When water-induced Si–C bond rupture in a low-κ organosilicate modeled as a SiF$_3$-CH$_3$ cluster in aqueous solution (microsolvated by 2 additional waters, in pure water, associative channel) is calculated with DLPNO-CCSD(T)/CBS//B3LYP-D4 plus ωB97M-V/SMD solvation (remark: this method missed its lab check), the Gibbs energy of activation at 25 °C taken as the largest increase from the reactants or any preceding minimum is 173.1 kJ mol⁻¹ and the log10(k$_{Eyring}$/s⁻¹) per bond at 25 °C in pure water is -17.5.